Q: What does HSE06 on r2SCAN+rVV10 geometries give for non-polar orthorhombic (Pbcn) Hf0.5Zr0.5O2 with Ga on 12.5% of the cation sites and Nb on 12.5% of the cation sites (stress-free, one quasi-random Hf12Zr12Ga4Nb4O64 cell) (remark: not checked against measurements)?
A: The HOMO energy relative to the polar Pca2_1 phase, anion-aligned is -0.25 eV and the ΔE_CBM vs polar Pca21 phase (anion alignment) is 0.03 eV.

Q: What does HSE06 on r2SCAN+rVV10 geometries give for monoclinic (P21/c) ZrO2 with Ni on 3.12% of the cation sites and compensating vacancies on 1.56% of the O sites (stress-free, one quasi-random Zr31NiO63 cell) (remark: not checked against measurements)?
A: The HOMO energy relative to the polar Pca2_1 phase, anion-aligned is 0.05 eV and the ΔE_CBM vs polar Pca21 phase (anion alignment) is 0.07 eV.

Task: estimate the HSE06 on r2SCAN+rVV10 geometries result for charge-compensated Sc-doped tetragonal Hf0.5Zr0.5O2 (P42/nmc) with Sc on 12.5% of cation sites and vacancies on 3.12% of O sites (σ = 0, single SQS configuration, Hf14Zr14Sc4O62) (remark: not checked against measurements).
Answer: HOMO energy relative to the polar Pca2_1 phase, anion-aligned -0.08 eV and ΔE_CBM vs polar Pca21 phase (anion alignment) 0.39 eV

Task: estimate the HSE06 on r2SCAN+rVV10 geometries result for charge-compensated Ca-doped tetragonal ZrO2 (P42/nmc) with Ca on 9.38% of cation sites and vacancies on 4.69% of O sites (σ = 0, single SQS configuration, Zr29Ca3O61) (remark: not checked against measurements; the polar phase is strongly distorted).
Answer: HOMO energy relative to the polar Pca2_1 phase, anion-aligned -0.11 eV and ΔE_CBM vs polar Pca21 phase (anion alignment) 0.47 eV

Task: estimate the HSE06 on r2SCAN+rVV10 geometries result for charge-compensated Lu-doped tetragonal Hf0.5Zr0.5O2 (P42/nmc) with Lu on 18.8% of cation sites and vacancies on 4.69% of O sites (σ = 0, single SQS configuration, Hf13Zr13Lu6O61) (remark: not checked against measurements; the polar phase is strongly distorted; nearer to cubic than to tetragonal).
Answer: HOMO energy relative to the polar Pca2_1 phase, anion-aligned 0.00 eV and ΔE_CBM vs polar Pca21 phase (anion alignment) 0.62 eV

Task: estimate the HSE06 on r2SCAN+rVV10 geometries result for P21/c HfO2 with 6.25% of the cations replaced by Sn (σ = 0, single SQS configuration, Hf30Sn2O64) (remark: not checked against measurements).
Answer: HOMO energy relative to the polar Pca2_1 phase, anion-aligned 0.06 eV and ΔE_CBM vs polar Pca21 phase (anion alignment) -0.16 eV

Q: What does HSE06 on r2SCAN+rVV10 geometries give for HfO2:Sc,F (P21/c monoclinic) with 3.12% cation-site Sc and 1.56% anion-site F (σ = 0, single SQS configuration, Hf31ScO63F) (remark: not checked against measurements)?
A: The HOMO energy relative to the polar Pca2_1 phase, anion-aligned is 0.03 eV and the ΔE_CBM vs polar Pca21 phase (anion alignment) is -0.36 eV.

Task: estimate the HSE06 on r2SCAN+rVV10 geometries result for (Gd, Ta)-codoped t-ZrO2 (P42/nmc) with dopants on 6.25% and 6.25% of cation sites, respectively (σ = 0, single SQS configuration, Zr28Gd2Ta2O64) (remark: not checked against measurements; 4f levels left out).
Answer: HOMO energy relative to the polar Pca2_1 phase, anion-aligned -0.15 eV and ΔE_CBM vs polar Pca21 phase (anion alignment) 0.07 eV

Q: What does HSE06 on r2SCAN+rVV10 geometries give for Ge:ZrO2, monoclinic P21/c, with Ge on 3.12% of cation sites and uncompensated V_O on 3.12% of O sites (σ = 0, single SQS configuration, Zr31GeO62) (remark: not checked against measurements)?
A: The HOMO energy relative to the polar Pca2_1 phase, anion-aligned is 0.59 eV and the ΔE_CBM vs polar Pca21 phase (anion alignment) is 0.06 eV.

Task: estimate the HSE06 on r2SCAN+rVV10 geometries result for lanthanum and gadolinium co-doped monoclinic HfO2 (P21/c) on 3.12% and 3.12% of cation sites respectively, with 1.56% of O sites vacant for charge compensation (σ = 0, single SQS configuration, Hf30LaGdO63) (remark: not checked against measurements; 4f levels left out).
Answer: HOMO energy relative to the polar Pca2_1 phase, anion-aligned 0.03 eV and ΔE_CBM vs polar Pca21 phase (anion alignment) 0.09 eV

Q: What does HSE06 on r2SCAN+rVV10 geometries give for HfO2 + 3.12 at.% Gd + 3.12 at.% Ta (cation basis), orthorhombic Pbca, antipolar (σ = 0, single SQS configuration, Hf30GdTaO64) (remark: not checked against measurements; 4f levels left out)?
A: The HOMO energy relative to the polar Pca2_1 phase, anion-aligned is -0.13 eV and the ΔE_CBM vs polar Pca21 phase (anion alignment) is -0.05 eV.

Task: estimate the HSE06 on r2SCAN+rVV10 geometries result for B-substituted Pbca Hf0.5Zr0.5O2 (antipolar orthorhombic), B/(all cations) = 12.5%, compensating O vacancy site fraction = 3.12% (σ = 0, single SQS configuration, Hf14Zr14B4O62) (remark: not checked against measurements).
Answer: HOMO energy relative to the polar Pca2_1 phase, anion-aligned -0.07 eV and ΔE_CBM vs polar Pca21 phase (anion alignment) -0.01 eV

Q: What does HSE06 on r2SCAN+rVV10 geometries give for monoclinic (P21/c) HfO2 with Gd on 12.5% of the cation sites and Ta on 12.5% of the cation sites (stress-free, one quasi-random Hf24Gd4Ta4O64 cell) (remark: not checked against measurements; 4f levels left out)?
A: The HOMO energy relative to the polar Pca2_1 phase, anion-aligned is 0.00 eV and the ΔE_CBM vs polar Pca21 phase (anion alignment) is -0.20 eV.

Task: estimate the HSE06 on r2SCAN+rVV10 geometries result for vacancy-compensated Pbcn-HfO2 containing 3.12 at.% La and 3.12 at.% Sc on a cation basis with 1.56% of its O sites empty (σ = 0, single SQS configuration, Hf30LaScO63) (remark: not checked against measurements).
Answer: HOMO energy relative to the polar Pca2_1 phase, anion-aligned -0.30 eV and ΔE_CBM vs polar Pca21 phase (anion alignment) -0.14 eV

Task: estimate the HSE06 on r2SCAN+rVV10 geometries result for tetragonal (P42/nmc) HfO2 with La on 12.5% of the cation sites, Ge on 6.25% of the cation sites and compensating vacancies on 3.12% of the O sites (stress-free, one quasi-random Hf26La4Ge2O62 cell) (remark: not checked against measurements; the polar phase is strongly distorted; the tetragonal cell is distorted, and is tetragonal only on average).
Answer: HOMO energy relative to the polar Pca2_1 phase, anion-aligned -0.11 eV and ΔE_CBM vs polar Pca21 phase (anion alignment) 0.18 eV

Q: What does HSE06 on r2SCAN+rVV10 geometries give for the nonpolar Pbcn phase of HfO2 with 3.12% cation-site V and 1.56% anion-site N substitution (σ = 0, single SQS configuration, Hf31VO63N) (remark: not checked against measurements)?
A: The HOMO energy relative to the polar Pca2_1 phase, anion-aligned is -0.19 eV and the ΔE_CBM vs polar Pca21 phase (anion alignment) is 0.09 eV.

Task: estimate the HSE06 on r2SCAN+rVV10 geometries result for C-substituted Pbca Hf0.5Zr0.5O2 (antipolar orthorhombic), C/(all cations) = 6.25% (σ = 0, single SQS configuration, Hf15Zr15C2O64) (remark: not checked against measurements).
Answer: HOMO energy relative to the polar Pca2_1 phase, anion-aligned -0.09 eV and ΔE_CBM vs polar Pca21 phase (anion alignment) -0.18 eV

Task: estimate the HSE06 on r2SCAN+rVV10 geometries result for antipolar orthorhombic (Pbca) HfO2 with Zr on 75% of the cation sites, with the dopants filling adjacent cation planes in turn, normal to the polar phase's c axis (variable-cell relaxation to zero stress, Zr24Hf8O64 supercell) (remark: not checked against measurements).
Answer: HOMO energy relative to the polar Pca2_1 phase, anion-aligned -0.13 eV and ΔE_CBM vs polar Pca21 phase (anion alignment) -0.18 eV

Q: What does HSE06 on r2SCAN+rVV10 geometries give for non-polar orthorhombic (Pbcn) HfO2 with V on 6.25% of the cation sites and N on 3.12% of the anion sites (stress-free, one quasi-random Hf30V2O62N2 cell) (remark: not checked against measurements)?
A: The HOMO energy relative to the polar Pca2_1 phase, anion-aligned is -0.16 eV and the ΔE_CBM vs polar Pca21 phase (anion alignment) is 0.11 eV.

Task: estimate the HSE06 on r2SCAN+rVV10 geometries result for the antipolar Pbca polymorph of HfO2 containing 3.12% niobium in its cation sublattice and 1.56% nitrogen in its anion sublattice (σ = 0, single SQS configuration, Hf31NbO63N) (remark: not checked against measurements).
Answer: HOMO energy relative to the polar Pca2_1 phase, anion-aligned 0.11 eV and ΔE_CBM vs polar Pca21 phase (anion alignment) 0.15 eV

Q: What does HSE06 on r2SCAN+rVV10 geometries give for tetragonal (P42/nmc) ZrO2 with Ba on 9.38% of the cation sites and compensating vacancies on 4.69% of the O sites (stress-free, one quasi-random Zr29Ba3O61 cell) (remark: not checked against measurements; the polar phase is strongly distorted; the tetragonal cell is distorted, and is tetragonal only on average)?
A: The HOMO energy relative to the polar Pca2_1 phase, anion-aligned is -0.02 eV and the ΔE_CBM vs polar Pca21 phase (anion alignment) is -0.03 eV.

Q: What does HSE06 on r2SCAN+rVV10 geometries give for Pbca HfO2 doped with 6.25% Al on the cation sublattice, with 1.56% charge-compensating plus 1.56% uncompensated vacancies on the O sublattice (σ = 0, single SQS configuration, Hf30Al2O62) (remark: not checked against measurements)?
A: The HOMO energy relative to the polar Pca2_1 phase, anion-aligned is 0.17 eV and the ΔE_CBM vs polar Pca21 phase (anion alignment) is 0.14 eV.

Q: What does HSE06 on r2SCAN+rVV10 geometries give for tetragonal (P42/nmc) HfO2 with La on 3.12% of the cation sites and F on 1.56% of the anion sites (stress-free, one quasi-random Hf31LaO63F cell) (remark: not checked against measurements)?
A: The HOMO energy relative to the polar Pca2_1 phase, anion-aligned is -0.11 eV and the ΔE_CBM vs polar Pca21 phase (anion alignment) is 0.05 eV.

Q: What does HSE06 on r2SCAN+rVV10 geometries give for the monoclinic P21/c phase of ZrO2 with 12.5% of its cations replaced by Ge plane by plane in adjacent cation planes normal to a of the polar phase (variable-cell relaxation to zero stress, Zr28Ge4O64 supercell) (remark: not checked against measurements)?
A: The HOMO energy relative to the polar Pca2_1 phase, anion-aligned is 0.07 eV and the ΔE_CBM vs polar Pca21 phase (anion alignment) is -0.31 eV.